Simulation summary

1. monoclinic HfO2 (P21/c), Nb on Hf's site next to Si on Hf's site, charge -1, spin 1, about C1 symmetry, nucleus: Hf with 7 O at 2.05 to 2.27 Å, 3.46 Å from the atom with the most spin: HSE06 spin-up minus spin-down electron count in the atom's Voronoi cell 0.006 electrons, d-orbital spin population in the atom's PAW sphere 0.005 electrons
2. zinc-blende SiGe, Ir-on-Si substitution, an ordered alloy, charge 0, spin 1/2, about C3v symmetry, nucleus: Si with 4 Ge at 2.39 to 2.40 Å, 4.03 Å from the atom with the most spin, mean of 3 alike: HSE06 spin-up minus spin-down electron count in the atom's Voronoi cell 0.046 electrons, s contribution to the site's PAW-sphere spin magnetisation 0.005 electrons, spin-up minus spin-down p occupation in the atom's PAW sphere 0.016 electrons, d-orbital spin population in the atom's PAW sphere 0.001 electrons
3. hexagonal lanthanum oxide, Y-on-La substitution neighboring an Al-on-La substitution, charge -1, spin 1/2, about Cs symmetry, nucleus: La with 7 O at 2.34 to 2.74 Å, 3.98 Å from the atom with the most spin, mean of 2 alike: r²SCAN on HSE06 geometries spin-up minus spin-down electron count in the atom's Voronoi cell 0.007 electrons
4. zircon-type ZrSiO<sub>4</sub>, Y-on-Zr substitution, charge 0, spin 1/2, about C1 symmetry, nucleus: Y with 8 O at 2.22 to 2.39 Å, part of the defect, 4.83 Å from the atom with the most spin: DD-PBE0 on HSE06 geometries (remark: the defect's images may have set the spin's place) spin-up minus spin-down electron count in the atom's Voronoi cell 0.002 electrons
5. 4H-silicon carbide, H interstitial neighboring a vanadium-on-Si substitution, 4H polytype, charge -2, spin 1, on the quasi-cubic site of Si, about Cs symmetry, nucleus: Si with 4 C at 1.82 to 1.90 Å, 3.11 Å from the atom with the most spin, mean of 2 alike: r²SCAN on HSE06 geometries spin-up minus spin-down electron count in the atom's Voronoi cell 0.011 electrons
6. HfZrO4 (Pc), C on O's site next to C on O's site, polar orthorhombic phase, Hf and Zr in alternate (001) planes, charge +1, spin 1/2, on the O site with 2 Hf and 2 Zr at a mean 2.19 Å and the O site with 2 Hf and 2 Zr at a mean 2.19 Å, about C1 symmetry, nucleus: Zr with 6 O at 1.97 to 2.43 Å and 2 C at 2.28 to 2.32 Å, 2.28 Å from the atom with the most spin: HSE06 (remark: this charge is never the stable one) spin-up minus spin-down electron count in the atom's Voronoi cell 0.120 electrons, s contribution to the site's PAW-sphere spin magnetisation 0.008 electrons, spin-up minus spin-down p occupation in the atom's PAW sphere 0.002 electrons, d-orbital spin population in the atom's PAW sphere 0.082 electrons, f-orbital spin population in the atom's PAW sphere 0.003 electrons
7. zircon-type hafnium silicate, Ti-on-Hf substitution neighboring a P-on-Si substitution, charge 0, spin 1/2, about C2v symmetry, nucleus: Ti with 8 O at 2.08 to 2.63 Å, part of the defect and with the most spin: DD-PBE0 on HSE06 geometries spin-up minus spin-down electron count in the atom's Voronoi cell 0.924 electrons
8. diamond (carbon), substitutional B atom neighboring a substitutional Al atom, charge +1, spin 1/2, about Cs symmetry, nucleus: C with 3 C at 1.50 to 1.52 Å and 1 Al at 1.80 Å, 2.88 Å from the atom with the most spin, mean of 2 alike: r²SCAN on HSE06 geometries (remark: probably depends on the cell's size) spin-up minus spin-down electron count in the atom's Voronoi cell 0.042 electrons
9. monoclinic zirconia (P2<sub>1</sub>/c, No. 14), Y-on-Zr substitution neighboring a Ta-on-Zr substitution, charge +1, spin 1/2, about C1 symmetry, nucleus: Ta with 7 O at 1.91 to 2.23 Å, part of the defect, 3.71 Å from the atom with the most spin: r²SCAN on HSE06 geometries spin-up minus spin-down electron count in the atom's Voronoi cell -0.002 electrons
10. diamond cubic silicon (Fd-3m, No. 227), substitutional Se atom neighboring a substitutional Se atom, charge +1, spin 1/2, about D3d symmetry, nucleus: Si with 4 Si at 2.35 to 2.36 Å, 4.45 Å from the atom with the most spin, mean of 6 alike: DD-PBE0 on HSE06 geometries (remark: probably depends on the cell's size; sensitive to the k-mesh) spin-up minus spin-down electron count in the atom's Voronoi cell 0.002 electrons
11. cubic gallium phosphide, P monovacancy neighboring a Mg-on-Ga substitution, charge -1, spin 1/2, about Cs symmetry, nucleus: P with 4 Ga at 2.35 to 2.38 Å, 2.38 Å from the atom with the most spin, mean of 2 alike: DD-PBE0 on HSE06 geometries spin-up minus spin-down electron count in the atom's Voronoi cell 0.066 electrons
12. hexagonal gallium nitride, F interstitial neighboring a Mn-on-Ga substitution, charge 0, spin 3/2, about Cs symmetry, nucleus: Mn with 1 F at 1.82 Å and 4 N at 1.92 to 2.02 Å, part of the defect and with the most spin: DD-PBE0 on HSE06 geometries spin-up minus spin-down electron count in the atom's Voronoi cell 3.138 electrons